DFT results

When the step edge parallel to [1-10] between (110) terraces of metallic rhodium (Rh) (Fm-3m, #225) (vicinal (3 3 -1), 5.7 Å terraces, step height 1 ML, no reconstruction, Rh site with CN = 9 for r<sub>cut</sub> = 3.20 Å) is calculated with GGA-PBEsol, the atomic shift from the bulk-truncated position perpendicular to the vicinal plane (positive toward the vacuum) is -0.06 angstrom, the mean bond strain with respect to the bulk crystal is -1.3 % and the ε<sub>d</sub> − E<sub>F</sub> (occupied states only) is -2.69 eV.
When a surface Al atom (bonded to 3 O, and to Cl of the adsorbate; 0.1 Å below the adsorbate-free surface's top heavy atom) beside reacted SiH2Cl2 (split into ClH2Si (on O) and Cl (on Al)) on bare amorphous Al2O3 (coverage 0.90 per nm²) is calculated with r2SCAN ΔSCF on r2SCAN+rVV10 geometries (remark: its lab check passed, but had no case like this; one small patch, and a learned potential made the glass; its calibration, in a metal, may not carry over; other products may be lower), the Al 2p3/2 binding energy (referenced to the vacuum level of the adsorbate-free surface, calibrated to one measured line) is 79.92 eV.
When the reaction O-H* + Zr(NEtMe)4 → O-Zr(NEtMe)3* + HNEtMe (first ligand exchange) on hydroxylated hexagonal-phase La<sub>2</sub>O<sub>3</sub> (0001) (OH coverage = 10.0 nm⁻²) (surface cell area 1.20 nm²) is calculated with r2SCAN+rVV10 (remark: not checked against measurements), the adsorption energy before reaction (negative if bound) is -1.98 eV, the energy change on going from the separated reactants to the separated products is -2.33 eV, the E(separated products, best site found) − E(separated reactants) is -2.48 eV and the E<sub>rxn</sub> with the gaseous product still adsorbed, relative to the separated reactants is -2.20 eV.
When a free-standing (100) film of 6 cation layers cut from polar orthorhombic (Pca21) ZrO2 (polar axis c, with 1 × (3 O replaced by 2 N) on each face per 26 Å² cell) is calculated with r2SCAN on r2SCAN+rVV10 geometries (remark: not checked against measurements), the vacuum-level difference ΔE<sub>vac</sub> between the two sides (absolute value) is 0.00 eV.
When the lithium–tin complex (Li<sub>Zn</sub>–Sn<sub>Ga</sub>) in indium gallium zinc oxide (InGaZnO<sub>4</sub>) (P2/m, #10) (Ga and Zn ordered in rows, charge +1, spin 1/2, about C1 symmetry, nucleus: Ga with 5 O at 1.86 to 2.10 Å, 1.98 Å from the atom with the most spin) is calculated with PBEsol on HSE06 geometries, the e²qQ/h for ⁶⁹Ga is 16.4 MHz and the net unpaired spin inside the atomic Voronoi polyhedron is -0.006 electrons.
When the etch step (*Si)(*SiF)2SiF + Cl(g) → (*Si)(*SiF)SiClF + *SiF• (Cl• breaking the Si-Si chain bond) on F-terminated Si(110) (one F per surface Si atom) (1.25 nm² supercell) is calculated with r2SCAN+rVV10 (remark: other bonds change too; the saddle covers only a later part of the step; the saddle may be that of another motion), the difference in outward supercell dipole between the transition state and the starting surface (TS minus surface) is 0.18 e Å and the TS Hirshfeld charge (reacting Cl atom) is -0.02 e.
When an O atom (bonded to 3 Ga and 1 Zn; to 2 Ga and 1 Zn without the defect; 3.37 Å from the defect) at interstitial H (charge +1; as a hydroxyl; nearest metals Ga at 2.3 Å, Ga at 2.8 Å, Ga at 2.9 Å, Zn at 2.9 Å and Ga at 3.1 Å) in amorphous Ga-Zn oxide (Ga:Zn = 5:1) is calculated with HSE06 on r2SCAN geometries (remark: such values missed their lab check; a learned potential made the glass), the C_Q (e²qQ/h) of ¹⁷O is -3.19 MHz.
We ran HSE06 on r2SCAN+rVV10 geometries on sphalerite-type Al<sub>0.67</sub>Sc<sub>0.33</sub>N with 8.33% Ti occupancy of the cation sites and 8.33% C occupancy of the anion sites (cell and ions relaxed to zero stress, single Al<sub>28</sub>Sc<sub>16</sub>Ti<sub>4</sub>C<sub>4</sub>N<sub>44</sub> SQS cell) (remark: this method missed its lab check) and found that its calculated band-gap energy (counting any defect levels) is 2.8 eV.
When the aluminum–antimony complex (Al<sub>Sn</sub>–Sb<sub>Sn</sub>) in rutile stannic oxide (P4<sub>2</sub>/mnm, #136) (energetically preferred configuration in each charge state) is calculated with HSE (remark: the supercell may bias an open shell's anisotropy; its two charges lie on unlike sites or axes; not checked against measurements), the thermodynamic transition level ε(+1/0) relative to the valence band maximum at a hydrostatic volumetric strain of -1.5% is 0.417 eV, the thermodynamic transition level ε(+1/0) relative to the valence band maximum at a hydrostatic volumetric strain of +1.5% is 0.454 eV, the (+1/0) charge transition level above the VBM at -2% biaxial strain in the (001) plane is 0.445 eV, the (+1/0) charge transition level above the VBM at +2% biaxial strain in the (001) plane is 0.441 eV, the Fermi level above E<sub>V</sub> at which the stable charge state changes between +1 and 0, for the lowest-energy defect orientation at -1% strain under uniaxial stress along [100] is 0.440 eV and the Fermi level above E<sub>V</sub> at which the stable charge state changes between +1 and 0, for the lowest-energy defect orientation at +1% strain under uniaxial stress along [100] is 0.439 eV.
We ran HSE on oxygen vacancy in amorphous In–La–O (In:La = 5:1) (site mean) (remark: a learned potential made the glass; probably too shallow; leaves out levels buried in the valence band, so may be too shallow; some of its traps are shallow in r2SCAN, and may ionise in a larger cell) and found that its occupied Kohn–Sham defect level relative to the CBM, q = 0 is -1.02 eV.
When Ni solute at the Σ7(321)[-111] STGB of fcc Cu (solute on the Cu site 1.7 Å away from the interface plane, boundary area of 0.96 nm² per solute atom) is calculated with r²SCAN (remark: this method missed its lab check), the solute binding energy relative to a substitutional site in bulk Cu, negative if bound is 0.05 eV.
When a Zn atom (bonded to 5 O; 2.36 Å from the defect) at interstitial H (charge -1; as a hydroxyl; nearest metals Zn at 2.4 Å, Zn at 2.4 Å, Zn at 2.4 Å, Ga at 2.6 Å and In at 2.7 Å) in amorphous In-Ga-Zn-O (In:Ga:Zn = 5:1:6) is calculated with r²SCAN (remark: not checked against measurements; a learned potential made the glass; it may ionize in a larger cell; metals trap two of the electrons, and in HSE06 such forms are almost never as stable as charge +1; includes a lasting rearrangement of the glass; without the cell's charged background, about 0.2 eV higher per unit of positive charge; with the core hole its sign may differ), the initial-state contribution to the Zn 1s binding energy shift from the average over Zn atoms in the defect-free film is -0.21 eV and the initial-state Zn 1s core-level shift (CLS) from the same atom's binding energy in the pristine structure is 0.06 eV.